{"formula": "formation of NO* and N* from N2O* on the Ir(111) slab with EtCp preadsorbed at a surface density of 1.9 nm⁻²", "case": "slab cell with a surface area of 1.61 nm²", "xc": "harmonic transition-state theory on RPBE//rev-vdW-DF2", "remark": "the reactant is unbound in this method, so this means little", "log10 of the forward rate constant in s⁻¹ (200 °C)": 6.0, "log10 of the forward rate constant in s⁻¹ (300 °C)": 7.3, "log10 of the forward rate constant in s⁻¹ (400 °C)": 8.2}
{"formula": "substitutionally Ce-doped Zn2SnO4 (P4122) (12.5% of Sn sites, 1.5×10²¹ cm⁻³)", "case": "non-SOC calculation, ordered array of neutral impurities, host at its undoped r2SCAN lattice constants", "xc": "DFT (r2SCAN)", "remark": "not checked against measurements", "mean energy of the lowest Ce f level in the conduction band (above the valence band edge) [eV]": 2.24, "bottom of the lowest Ce f level in the conduction band (above the valence band edge) [eV]": 2.23, "top of the lowest Ce f level in the conduction band (above the valence band edge) [eV]": 2.24, "filling of the lowest Ce f level in the conduction band [%]": 0.0, "share on Ce of the lowest Ce f level in the conduction band [%]": 99}
{"formula": "LaNiO3(001)/Pca2_1-ZrO2(001)/LaNiO3(001) heterostructure in short circuit with LaO electrode termination at both interfaces", "case": "8 cation planes, electrodes of cubic perovskite LaNiO3 strained to the film lattice, abrupt interfaces and one polar domain, P referenced to centrosymmetric cubic fluorite", "xc": "RPBE on r2SCAN+rVV10 geometries", "remark": "not checked against measurements; the electrode is strained by up to 5.7%; an electrode reconstructed", "out-of-plane electric field in the film (negative if it opposes the polarization) [MV/cm]": -1.9}
{"formula": "Ge(110) with a monolayer of H (one on each outermost Ge atom)", "case": "etch step (*Ge)(*GeH)Ge(OH)2 + H2O(g) → (*GeH)Ge(OH)3 + *GeH (H2O breaking the Ge-Ge back bond; once the site has reacted with 1 H2O), A_cell = 1.36 nm²", "xc": "rev-vdW-DF2//r2SCAN+rVV10", "remark": "not checked against measurements", "adsorption energy before reaction (negative if bound) [eV]": -0.45, "reaction energy (from the separated reactants to the product) [eV]": -0.35}
{"formula": "Si2CN4 (silicon carbodiimide nitride)", "sg": "Aea2, No. 41", "case": "Cu_i center, best-case growth conditions for incorporation, μ_Cu = 0 eV with the elemental standard state as zero", "xc": "r2SCAN with HSE06 band edges", "remark": "a lower state may be missing; not checked against measurements", "formation energy with Fermi level at valence band top (charge +2) [eV]": -1.16, "formation energy with Fermi level at valence band top (charge +1) [eV]": -0.65, "formation energy with Fermi level at valence band top (charge 0) [eV]": 3.25, "formation energy with Fermi level at valence band top (charge -1) [eV]": 6.61, "formation energy with Fermi level at valence band top (charge -2) [eV]": 11.34, "formation energy with Fermi level in mid gap [eV]": 2.23}
{"formula": "ZnO (zinc oxide)", "case": "S_O center, charge +1, spin 1/2, about C1 symmetry, nucleus: O with 4 Zn at 1.94 to 1.99 Å, 3.28 Å from the atom with the most spin", "xc": "r2SCAN on HSE06 geometries", "remark": "this charge is never the stable one; not fully relaxed; probably depends on the cell's size; sensitive to the k-mesh; the sign means little, as η is near 1", "quadrupole coupling eQVzz/h of ¹⁷O [MHz]": 0.95}
{"formula": "dissociation of adsorbed CH3C(CH)CH3 into adsorbed CH3CCH3 and CH on the (110) surface of tetragonal MoSi2, Mo/Si-terminated", "xc": "harmonic transition-state theory on rev-vdW-DF2", "remark": "this method missed its lab check on barriers; the barrier may be too low, as DFT didn't follow the whole path", "log10 of the forward rate constant in s⁻¹ (200 °C)": 7.3, "log10 of the forward rate constant in s⁻¹ (300 °C)": 8.5, "log10 of the forward rate constant in s⁻¹ (400 °C)": 9.3, "log10 of the backward rate constant in s⁻¹ (300 °C, per site at unit coverages)": 3.1}
{"formula": "reaction Ta(cyclo[CCHCHCHCH])(Cp)* → Ta(Cp)* + cyclo[CCHCHCHCH]* on N-terminated ε-TaN(10-11)", "xc": "rev-vdW-DF2", "remark": "this method missed its lab check; an adsorbate's ring lies on the surface, and has nearly left its metal; a much lower path may exist", "activation barrier from the adsorbed reactant [eV]": 1.69}